First-principles data

Compound & Space group & System & Functional & Calculated band gap [eV] & lab value \\
\hline
FeIr$_{3}$ & #221 & +2.25% [110] uniaxial strain & r2SCAN & 0.00 & - \\
Pb4GeS5 & I4 & -1.6% biaxial strain in the (001) plane & AM05 & 0.63 & - \\
TaSe$_{2}$ (tantalum(IV) selenide) & #166 & +1.6% [1$\bar{1}$00] uniaxial strain & HSE06+D3(BJ) & 0.00 & unstrained TaSe2 (phase not stated): band gap 0 eV (a metal, no gap) \\
BaPtCdGa2 & I-4m2 & -1.5% uniaxial strain along [110] & r2SCAN-L & 0.00 & - \\
NaSnF$_{2}$Br & #11 & - & TM & 3.24 & - \\
Cu2CaGeTe4 & Fmm2 & - & PBE0-1/3 & 2.40 & - \\
HfTi4S10 & P-3m1 & - & HSE06+D3(BJ) & 0.87 & - \\
Au5AgSb & P4/mmm & -4.5% biaxial strain in the (100) plane & SCAN+rVV10 & 0.00 & - \\